First-principles data

Compound & Case & Theory & Remark & D_0 [eV] \\
\hline
bond scission in a free Co(SiCl$_{3}$)(CO)$_{3}$ molecule to form Co(CO)$_{3}$ and SiCl$_{3}$ & - & r²SCAN-D4//ωB97X-D3(BJ) & not checked against measurements; the double hybrid and the other functionals disagree & 2.42 \\
splitting of a free PFBr molecule into neutral PF and Br fragments & - & CCSD(T)//ωB97X-D3(BJ) & not checked against measurements & 2.75 \\
splitting of a free ReOCl$_{2}$ molecule into neutral ReOCl and Cl fragments & - & r²SCAN-D4//ωB97X-D3(BJ) & not checked against measurements & 4.42 \\
the gas-phase dissociation SnBr3I → SnBr3 + I & - & PBE0-D3(BJ)//ωB97X-D3(BJ) & not checked against measurements & 2.33 \\
the gas-phase dissociation SiH(OEt) → Si(OEt) + H & - & PBE0-D3(BJ)//ωB97X-D3(BJ) & not checked against measurements & 3.01 \\
bond scission in a free P(SiH$_{3}$)$_{2}$ molecule to form P(SiH$_{3}$) and SiH$_{3}$ & - & B2GP-PLYP-D3(BJ)//ωB97X-D3(BJ) & not checked against measurements & 2.88 \\
gas-phase dissociation AsH(NMe2) → AsH + NMe2 & - & ωB97M-V//ωB97X-D3(BJ) & not checked against measurements & 2.34 \\
the gas-phase dissociation W(O)H2 → WH2 + O & - & CCSD(T)//ωB97X-D3(BJ) & not checked against measurements; some of this molecule's thresholds have a large triples correction & 7.67 \\
gas-phase dissociation Ta(NtBu)F2 → Ta(NtBu)F + F & - & B2GP-PLYP-D3(BJ)//ωB97X-D3(BJ) & not checked against measurements & 6.63 \\
gas-phase dissociation GeF4(py) → GeF3(py) + F & py: pyridine & PBE0-D3(BJ)//ωB97X-D3(BJ) & not checked against measurements & 5.19 \\
the gas-phase dissociation HfCl(OMe) → HfCl + OCH3 & - & r²SCAN-D4//ωB97X-D3(BJ) & not checked against measurements; the spin-orbit correction may lower a closed shell slightly too much & 5.28 \\
the gas-phase dissociation SnCp → Sn + Cp & - & PBE0-D3(BJ)//ωB97X-D3(BJ) & not checked against measurements; an atom's spin-orbit lowering may be too small & 2.40 \\
gas-phase dissociation SiCl2(NEt2) → SiCl2 + NEt2 & - & PBE0-D3(BJ)//ωB97X-D3(BJ) & not checked against measurements & 2.30 \\
gas-phase dissociation MoCp2F2 → MoCpF2 + Cp & - & B2GP-PLYP-D3(BJ)//ωB97X-D3(BJ) & not checked against measurements; a ground state's spin is unsure & 2.92 \\
the gas-phase dissociation MoO2FCl → MoOFCl + O & - & CCSD(T)//ωB97X-D3(BJ) & not checked against measurements; some of this molecule's thresholds have a large triples correction & 6.28 \\
bond scission in a free Co(PF$_{3}$)$_{2}$ molecule to form Co(PF$_{3}$) and PF$_{3}$ & - & B2GP-PLYP-D3(BJ)//ωB97X-D3(BJ) & not checked against measurements; the double hybrid and the other functionals disagree; spin-contaminated; an electronic state is unsure & 0.09 \\
gas-phase dissociation Si(O)Me → SiMe + O & - & ωB97M-V//ωB97X-D3(BJ) & not checked against measurements & 6.08 \\
dissociation of gaseous Ir(O$_{2}$CH) into Ir and O$_{2}$CH & - & ωB97M-V//ωB97X-D3(BJ) & not checked against measurements; a ground state's spin is unsure & 3.31 \\
gas-phase dissociation BMe2(O2CH) → BMe2 + O2CH & - & r²SCAN-D4//ωB97X-D3(BJ) & not checked against measurements & 5.24 \\
the gas-phase dissociation MnS2 → MnS + S & - & r²SCAN-D4//ωB97X-D3(BJ) & not checked against measurements & 3.11 \\
bond scission in a free CF$_{3}$CF$_{2}$CHF$_{2}$ molecule to form CHF$_{2}$CF$_{2}$ and CF$_{3}$ & parent molecule: 1,1,1,2,2,3,3-heptafluoropropane & PBE0-D3(BJ)//ωB97X-D3(BJ) & not checked against measurements & 3.73 \\
loss of the allyl radical from gaseous Rh(C3H5) & - & CCSD(T)//ωB97X-D3(BJ) & not checked against measurements; some of this molecule's thresholds have a large triples correction; a ground state's spin is unsure; an atom's spin-orbit lowering may be too small & 3.27 \\
the gas-phase dissociation IrCl(PF3)2 → Ir(PF3)2 + Cl & - & B2GP-PLYP-D3(BJ)//ωB97X-D3(BJ) & not checked against measurements & 4.49 \\
splitting of a free C$_{5}$F$_{12}$ molecule into neutral CF$_{3}$CFCF$_{2}$CF$_{2}$CF$_{3}$ and F fragments & parent molecule: perfluoropentane & PBE0-D3(BJ)//ωB97X-D3(BJ) & not checked against measurements & 4.70 \\